Computed values

HgZn4Se4Te in R3m by MACE-MPA-0+D3(BJ) (machine-learned potential) → compression modulus 54 GPa
Cu3Au-type Ir₃Zr by r2SCAN → compression modulus 291 GPa
K₂O₂Sr in No. 164 by MACE-MPA-0 (machine-learned potential) → compression modulus 13 GPa
CScTeY in No. 186, lattice fixed to that of YScCSe by PBEsol → compression modulus 149 GPa